DFT results

bixbyite In₂O₃ [Ia3̄], aluminum–molybdenum complex (Al_In–Mo_In), charge +2, spin 1/2, on the In site with 6 O at a mean 2.18 Å and the In site with 6 O at a mean 2.19 Å, about C1 symmetry, nucleus: In with 6 O at 2.11 to 2.27 Å, 3.34 Å from the atom with the most spin by HSE06 => quadrupolar coupling constant C_Q of ¹¹⁵In 136 MHz, η_EFG 0.52, atomic spin population (Voronoi partitioning) 0.010 electrons, PAW-sphere s spin population of the atom 0.008 electrons, p-projected spin magnetization within the atom's PAW sphere 0.004 electrons, N_d↑ − N_d↓ in the atom's PAW sphere 0.001 electrons